First-principles data

When a surface W atom (bonded to 10 W, and to Cl of the adsorbate; level with the adsorbate-free surface's top heavy atom; one of 3 alike) beside intact adsorbed SiHCl3 on bare W(110) (coverage 0.88 per nm²) is calculated with RPBE ΔSCF on r2SCAN+rVV10 geometries (remark: its lab check passed, but had no case like this; at best metastable, as a reacted form is lower), the tungsten 4f7/2 electron binding energy below the Fermi level after calibration against a single experimental peak is 31.22 eV and the W 4f7/2 core-level shift with respect to the substrate line is -0.17 eV.